{"formula": "Mn2S3", "sg": "R-3", "xc": "r2SCAN", "shear modulus G [GPa]": 29.8, "tensile modulus [GPa]": 74.6, "Poisson's ratio (μ)": 0.25, "theoretical density [g/cc]": 3.72, "hydrostatic bulk modulus [GPa]": 48.6, "universal anisotropy": 0.39}